crystal  method  density of states within about 0.4 eV of the Fermi level [states/eV per atom]
face-centered cubic Ru  revTPSS  1.072